{"formula": "Al2NP(100) surface", "sg": "P-4m2, no. 115", "case": "5.3 Å thick film", "xc": "PBE", "ionization potential [eV]": 4.6}
{"formula": "ordered In0.75Ga0.25N(010) surface", "sg": "Cm, no. 8", "case": "6.9 Å thick film", "xc": "SCAN", "ionization potential [eV]": 5.6}
{"formula": "ordered Ge0.8Si0.2(001) surface", "sg": "C2/m, no. 12", "case": "film thickness: 16.5 Å, termination: H", "xc": "PBE", "ionization potential [eV]": 4.6}
{"formula": "AlAs2Ga2P(010) surface", "sg": "Imm2, no. 44", "case": "8.0 Å thick film", "xc": "PBEsol", "ionization potential [eV]": 5.2}
{"formula": "germanium monoselenide", "case": "two-dimensional crystal", "xc": "r2SCAN", "ionization potential [eV]": 4.6}
{"formula": "AlAsN2O(010) surface", "sg": "Cc, no. 9", "case": "8.7 Å thick film", "xc": "PBEsol", "ionization potential [eV]": 6.4}
{"formula": "PtSSe5Sn2", "sg": "Cm, no. 8", "case": "two-dimensional crystal, 1L", "xc": "r2SCAN+D3(BJ)", "remark": "doubtful", "ionization potential [eV]": 6.3}
{"formula": "BiSb3Se3Te3", "case": "sheet", "xc": "HSE06", "remark": "doubtful", "ionization potential [eV]": 5.2}
{"formula": "ordered In0.5Ga0.5S", "sg": "R3m, no. 160", "case": "two-dimensional crystal, 2 ML", "xc": "PBE0@PBE", "remark": "doubtful", "ionization potential [eV]": 6.5}
{"formula": "ordered AlAs0.75Sb0.25(11-20) surface", "sg": "R3m, no. 160", "case": "8.3 Å thick film", "xc": "PBE", "ionization potential [eV]": 5.1}
{"formula": "ordered W0.5Mo0.5STe", "sg": "Cm, no. 8", "case": "two-dimensional crystal, 2 ML", "xc": "r2SCAN+rVV10", "ionization potential [eV]": 5.2}
{"formula": "MgTe3(100) surface", "sg": "P-42_1m, no. 113", "case": "15.5 Å thick film", "xc": "RPBE", "remark": "doubtful: the cells may differ in a second way, such as a distortion that only some of them made, so their differences needn't come from the stated change", "ionization potential [eV]": 4.6}
{"formula": "cuprite-type argentous oxide(111) surface", "case": "11.1 Å thick film", "xc": "PBE+D3(BJ)", "ionization potential [eV]": 5.0}
{"formula": "cubic aluminium nitride(110) surface", "sg": "F-43m, no. 216", "case": "4.6 Å thick film", "xc": "r2SCAN", "ionization potential [eV]": 5.4, "experiment": "AlN (P63mc): ionisation energy = 9.5 eV (air-exposed epitaxial film, unchanged after sputter and anneal, synchrotron ARUPS)"}
{"formula": "zabuyelite (Li2CO3)", "sg": "C2/c", "case": "(001) surface, 8.7 Å film", "xc": "PBE", "ionization potential [eV]": 6.0}
{"formula": "scheelite-type hafnium germanate(001) surface", "case": "10.6 Å thick film", "xc": "PBEsol", "ionization potential [eV]": 7.4}
{"formula": "GaN", "case": "(10-10) film, about 14 Å thick", "xc": "HSE06@PBE", "ionization potential [eV]": 6.5}
{"formula": "Bi4S3Te3", "case": "sheet", "xc": "revPBE+D3(BJ)", "ionization potential [eV]": 5.5}
{"formula": "GeSSb2Te3", "sg": "R3m, no. 160", "case": "two-dimensional crystal, 2 ML", "xc": "rev-vdW-DF2", "remark": "doubtful", "ionization potential [eV]": 4.9}
{"formula": "boron nitride", "sg": "P-6m2, no. 187", "case": "two-dimensional crystal, 2 ML", "xc": "HSE06@PBE", "remark": "doubtful", "ionization potential [eV]": 6.7}
{"formula": "dibarium silicide(111) surface", "sg": "Fm-3m, no. 225", "case": "4.6 Å thick film", "xc": "r2SCAN", "ionization potential [eV]": 2.1}
{"formula": "HfZrO4", "sg": "Pmmn", "case": "(100) surface, 7.1 Å film", "xc": "PBE0@PBE", "ionization potential [eV]": 7.4}
{"formula": "lead diiodide", "case": "two-dimensional crystal", "xc": "LDA", "ionization potential [eV]": 6.3}
{"formula": "tetragonal zircon bismuth orthovanadate(110) surface", "sg": "I4_1/amd, no. 141", "case": "7.7 Å thick film", "xc": "r2SCAN", "ionization potential [eV]": 7.7}